Computed values

crystal, space group, system, functional, calculated band gap [eV], measured
Sr3Ca3GeS8, R-3m, -, rev-vdW-DF2, 0.41, -
NiLaGe2Si, "I4mm, tetragonal", -, LDA, 0.00, -
Ti2C, Pbcn, -, PBEsol+DMFT, 0.00, -
MoB2, "Pmmn, orthorhombic", -, r²SCAN, 0.00, "MoB2 (hexagonal, P6/mmm): band gap 0 eV (metallic, no gap)"
BeCa3O4, I-42m, -, r²SCAN, 4.29, -
Mo3ZrB4, "Pmm2, orthorhombic", -, LAK, 0.00, -
ZnCsSb, "R3m, rhombohedral", -, TASK, 1.37, -
ZrO2, "P4_2/nmc, tetragonal", "(100) plane strained biaxially by +2%, remaining dimensions unchanged", DD-r2SCANH, 6.15, "unstrained ZrO2 (tetragonal, P42/nmc): band gap 5.8 eV"